| formula | space group | functional | lowest photon energy with direct absorption coefficient α_dir ≥ 1 μm⁻¹ [eV] | calculated energy difference ΔE (absorption onset minus band gap) [eV] | lowest photon energy with direct absorption coefficient α_dir ≥ 10 μm⁻¹ [eV] | direct-transition absorption coefficient α(589 nm) [per μm] | ideal solar cell efficiency for a 0.5 μm thick absorber with direct absorption only [%] |
|---|---|---|---|---|---|---|---|
| strontium magnesium molybdate double perovskite | P21/c | r2SCAN shifted to the HSE06 gap | 3.81 | 0.25 | 4.16 | 0.00 | 0.4 |
| Ag2 Br6 Rb2 Sr1 | C2/m | r2SCAN+rVV10 shifted to the HSE06 gap | 4.08 | 0.30 | 4.83 | 0.00 | 0.0 |
| F6 Sn2 Zn1 | C2/m | r2SCAN+rVV10 shifted to the HSE06 gap | 4.95 | 0.37 | 5.28 | 0.00 | 0.0 |
| cesium iodate | Pmn21 | r2SCAN shifted to the HSE06 gap | 4.27 | 0.04 | 4.83 | 0.00 | 0.0 |